Computed values

SevenNet-0 (machine-learned potential) run on TiGe2 (titanium germanide) [P6_222] (remark: without LO-TO splitting) finished: highest zone-center phonon frequency = 238 cm-1